crystal & method & remark & heat of reaction at 298 K (ΔH, negative if exothermic) [kJ/mol] & reaction Gibbs free energy at 298 K and 1 bar [kJ/mol] & reaction Gibbs free energy at 500 K and 1 bar [kJ/mol] & reaction Gibbs free energy at 700 K and 1 bar [kJ/mol] \\
\hline
gas-phase reaction Sc(OiPr)3 + H2O → Sc(OH)(OiPr)2 + iPrOH & ωB97M-V//PBE0-D3(BJ) & not checked against measurements & 7.2 & -2 & -10 & -20 \\